DFT results

Tl₂SnIBrCl₂ (I4mm, no. 107) by DFT-HSE06 => computed band gap 1.8 eV